When an H atom (of a hydroxyl; nearest O at 0.971 and 2.04 Å; its O has Ga at 1.87 Å (which has 5 O), Ga at 2.14 Å (5 O)) at interstitial H (charge -1; as a hydroxyl; nearest metals Ga at 2.3 Å, Ga at 2.8 Å, Ga at 2.8 Å, Ga at 2.8 Å and Ga at 3.2 Å) in amorphous In-Ga oxide (In:Ga = 1:5) is calculated with LAK on r²SCAN geometries (remark: such values missed their lab check, which had only other elements; a learned potential made the glass; the structure isn't a minimum in HSE06; metals trap two of the electrons, and in HSE06 such forms are almost never as stable as charge +1), the quadrupole coupling C_Q of ²H is 0.283 MHz and the field-gradient asymmetry η is 0.07.
When an H atom (neighbours In at 1.98 Å (which has 4 O), In at 2.10 Å (5 O); nearest O at 2.57 and 2.67 Å) at an O vacancy with one H 2.6 Å away (charge -1; as H on metal; the missing O was bonded to 2 In and 1 Zn; the metals nearest to the vacant site are In at 1.5 Å, In at 1.9 Å, Zn at 3.3 Å, Zn at 3.4 Å and Zn at 3.5 Å) in low-density amorphous InGaZnO$_{4}$ (5.53 g/cm³) is calculated with LAK on r²SCAN geometries (remark: such values missed their lab check, which had only other elements; a learned potential made the glass; the structure isn't a minimum in HSE06; metals trap two of the electrons, and in HSE06 such forms are almost never as stable as charge +1; the sign means little, as η is near 1), the quadrupole coupling C_Q of ²H is -0.024 MHz and the field-gradient asymmetry η is 0.95.
We ran DFT (r2SCAN) on an H atom (of a hydroxyl; nearest O at 0.997 and 1.69 Å; its O has Zn at 2.01 Å (which has 4 O), Zn at 2.10 Å (4 O), In at 2.15 Å (5 O)) at interstitial H (charge +1; as a hydroxyl; nearest metals Zn at 2.4 Å, Zn at 2.4 Å, Zn at 2.5 Å, Zn at 2.6 Å and Zn at 2.7 Å) in a-InZnO (In:Zn = 1:5) (remark: such values missed their lab check, which had only other elements; a learned potential made the glass; includes a lasting rearrangement of the glass) and found that its quadrupole coupling C_Q of ²H is 0.202 MHz and its field-gradient asymmetry η is 0.03.
We ran HSE06 on r²SCAN geometries on an H atom (of a hydroxyl; nearest O at 1.007 and 1.56 Å; its O has Ga at 1.89 Å (which has 4 O), Zn at 2.02 Å (4 O), Zn at 2.20 Å (5 O)) at interstitial H (charge +1; as a hydroxyl; nearest metals Ga at 2.4 Å, Zn at 2.5 Å, Zn at 2.5 Å, Ga at 2.6 Å and Ga at 2.8 Å) in amorphous Ga-Zn oxide (Ga:Zn = 5:1) (remark: such values missed their lab check, which had only other elements; a learned potential made the glass) and found that its quadrupole coupling C_Q of ²H is 0.173 MHz and its field-gradient asymmetry η is 0.04.
When an H atom (of a hydroxyl; nearest O at 0.968 and 2.42 Å; its O has Zn at 1.98 Å (which has 4 O), In at 2.24 Å (6 O), In at 2.39 Å (6 O)) at interstitial H (charge -1; as a hydroxyl; nearest metals Zn at 2.4 Å, In at 2.6 Å, In at 2.7 Å, Ga at 2.9 Å and Zn at 2.9 Å) in amorphous In-Ga-Zn-O (In:Ga:Zn = 1:1:2) is calculated with LAK on r²SCAN geometries (remark: such values missed their lab check, which had only other elements; a learned potential made the glass; it may ionize in a larger cell; metals trap two of the electrons, and in HSE06 such forms are almost never as stable as charge +1; includes a lasting rearrangement of the glass), the quadrupole coupling C_Q of ²H is 0.296 MHz and the field-gradient asymmetry η is 0.02.
When an H atom (neighbours In at 1.79 Å (which has 4 O), In at 2.24 Å (4 O); nearest O at 2.54 and 2.77 Å) at an O vacancy holding one H (charge +1; as H on metal; the missing O was bonded to 4 In; nearest metals In at 2.0 Å, In at 2.4 Å, In at 2.4 Å, In at 2.9 Å and In at 3.4 Å) in a-InZnO (In:Zn = 5:1) is calculated with HSE06 on r²SCAN geometries (remark: such values missed their lab check, which had only other elements; a learned potential made the glass), the quadrupole coupling C_Q of ²H is 0.064 MHz and the field-gradient asymmetry η is 0.02.
When an H atom (neighbours Ga at 1.76 Å (which has 5 O), In at 1.88 Å (4 O); nearest O at 2.47 and 2.50 Å) at interstitial H (charge -1; as H on metal; nearest metals Ga at 1.8 Å, In at 1.9 Å, Zn at 3.0 Å, In at 3.4 Å and In at 3.4 Å) in amorphous In-Ga-Zn-O (In:Ga:Zn = 3:1:1) is calculated with HSE06 on r²SCAN geometries (remark: such values missed their lab check, which had only other elements; a learned potential made the glass; usually not the lowest form at this charge), the quadrupole coupling C_Q of ²H is 0.063 MHz and the field-gradient asymmetry η is 0.24.
We ran DFT (r2SCAN) on an H atom (neighbours In at 1.92 Å (which has 5 O), In at 1.97 Å (5 O), In at 2.22 Å (5 O); nearest O at 2.66 and 2.71 Å) at interstitial H (charge -1; as H on metal; nearest metals In at 1.9 Å, In at 2.0 Å, In at 2.2 Å, In at 3.0 Å and Zn at 3.3 Å) in amorphous In-Zn oxide (In:Zn = 2:1) (remark: such values missed their lab check, which had only other elements; a learned potential made the glass; usually not the lowest form at this charge; includes a lasting rearrangement of the glass) and found that its quadrupole coupling C_Q of ²H is 0.052 MHz and its field-gradient asymmetry η is 0.45.
When an H atom (of a hydroxyl; nearest O at 0.979 and 1.96 Å; its O has Zn at 2.06 Å (which has 4 O), Zn at 2.07 Å (4 O), In at 2.18 Å (6 O)) at interstitial H (charge +1; as a hydroxyl; nearest metals Zn at 2.3 Å, Zn at 2.5 Å, Zn at 2.5 Å, Zn at 2.5 Å and In at 2.6 Å) in a-InZnO (In:Zn = 1:3) is calculated with DFT (r2SCAN) (remark: such values missed their lab check, which had only other elements; a learned potential made the glass), the quadrupole coupling C_Q of ²H is 0.252 MHz and the field-gradient asymmetry η is 0.05.
When an H atom (neighbours In at 1.95 Å (which has 4 O), In at 2.06 Å (5 O); nearest O at 2.77 and 2.89 Å) at an O vacancy holding two H (charge +2; as one H on metal and a hydroxyl; the missing O was bonded to 3 In and 1 Zn; nearest metals In at 2.1 Å, In at 2.3 Å, Zn at 2.3 Å, In at 2.6 Å and Ga at 3.3 Å) in amorphous In-Ga-Zn-O (In:Ga:Zn = 4:1:1) is calculated with HSE06 on r²SCAN geometries (remark: such values missed their lab check, which had only other elements; a learned potential made the glass; the sign means little, as η is near 1), the quadrupole coupling C_Q of ²H is 0.027 MHz and the field-gradient asymmetry η is 0.92.
We ran DFT (r2SCAN) on an H atom (of a hydroxyl; nearest O at 0.966 and 2.41 Å; its O has Ga at 1.98 Å (which has 5 O), In at 2.29 Å (6 O)) at interstitial H (charge -1; as a hydroxyl; nearest metals Ga at 2.4 Å, Ga at 2.4 Å, Ga at 2.5 Å, In at 2.6 Å and Ga at 2.8 Å) in amorphous In-Ga-Zn oxide (In:Ga:Zn = 1:4:1) (remark: such values missed their lab check, which had only other elements; a learned potential made the glass; metals trap two of the electrons, and in HSE06 such forms are almost never as stable as charge +1; includes a lasting rearrangement of the glass) and found that its quadrupole coupling C_Q of ²H is 0.302 MHz and its field-gradient asymmetry η is 0.05.
When an H atom (of a hydroxyl; nearest O at 0.995 and 1.71 Å; its O has Ga at 1.89 Å (which has 4 O), Zn at 2.10 Å (3 O), Zn at 2.44 Å (5 O)) at an O vacancy holding two H (charge +2; as one H on metal and a hydroxyl; the missing O was bonded to 4 Zn; nearest metals Zn at 1.9 Å, Zn at 2.0 Å, Zn at 2.4 Å, Zn at 2.7 Å and Zn at 3.5 Å) in amorphous Ga-Zn oxide (Ga:Zn = 1:5) is calculated with HSE06 on r²SCAN geometries (remark: such values missed their lab check, which had only other elements; a learned potential made the glass), the quadrupole coupling C_Q of ²H is 0.202 MHz and the field-gradient asymmetry η is 0.04.
We ran DFT (r2SCAN) on an H atom (neighbours Ga at 1.65 Å (which has 3 O), Zn at 1.75 Å (3 O); nearest O at 2.54 and 2.62 Å) at an O vacancy holding two H (charge 0; as two H on metals; the missing O was bonded to 2 In, 1 Ga and 1 Zn; nearest metals Zn at 1.7 Å, Ga at 2.0 Å, In at 2.8 Å, In at 2.8 Å and In at 3.2 Å) in amorphous In-Ga-Zn-O (In:Ga:Zn = 3:2:1) (remark: such values missed their lab check, which had only other elements; a learned potential made the glass; includes a lasting rearrangement of the glass) and found that its quadrupole coupling C_Q of ²H is 0.087 MHz and its field-gradient asymmetry η is 0.07.
We ran LAK on r²SCAN geometries on an H atom (neighbours Ga at 1.62 Å (which has 3 O), Zn at 1.97 Å (3 O); nearest O at 2.73 and 2.78 Å) at an O vacancy holding two H (charge 0; as two H on metals; the missing O was bonded to 1 Ga and 3 Zn; nearest metals Ga at 1.8 Å, Zn at 2.1 Å, Zn at 2.2 Å, Zn at 3.1 Å and Zn at 3.2 Å) in a-GaZnO (Ga:Zn = 1:2) (remark: such values missed their lab check, which had only other elements; a learned potential made the glass; includes a lasting rearrangement of the glass) and found that its quadrupole coupling C_Q of ²H is 0.071 MHz and its field-gradient asymmetry η is 0.18.
We ran DFT (r2SCAN) on an H atom (neighbours Zn at 1.65 Å (which has 3 O), Zn at 1.67 Å (3 O); nearest O at 2.63 and 2.78 Å) at an O vacancy holding one H (charge +1; as H on metal; the missing O was bonded to 1 Ga and 3 Zn; nearest metals Zn at 2.0 Å, Zn at 2.2 Å, Ga at 2.3 Å, Zn at 2.7 Å and Zn at 3.3 Å) in amorphous In-Ga-Zn oxide (In:Ga:Zn = 2:1:2) (remark: such values missed their lab check, which had only other elements; a learned potential made the glass) and found that its quadrupole coupling C_Q of ²H is 0.078 MHz and its field-gradient asymmetry η is 0.23.
When an H atom (neighbours In at 1.82 Å (which has 4 O), Zn at 1.83 Å (4 O); nearest O at 2.49 and 2.54 Å; H at 2.17 Å) at an O vacancy holding two H (charge 0; as two H on metals; the missing O was bonded to 3 In and 1 Zn; nearest metals In at 2.0 Å, Zn at 2.3 Å, In at 2.5 Å, In at 2.5 Å and Zn at 2.6 Å) in amorphous In-Ga-Zn-O (In:Ga:Zn = 2:1:3) is calculated with LAK on r²SCAN geometries (remark: such values missed their lab check, which had only other elements; a learned potential made the glass), the quadrupole coupling C_Q of ²H is 0.044 MHz and the field-gradient asymmetry η is 0.57.